DFT results

| Compound | Case | Functional | Remark | Distance from Ir to its nearest atom [Å] |
|---|---|---|---|---|
| Ir atom inserted into amorphous GeSe2 | charge -1, mean over cells' lowest sites | r²SCAN | this method missed its lab check; a learned potential made the glass; the guest binds to a flaw of the glass in some cells | 2.37 |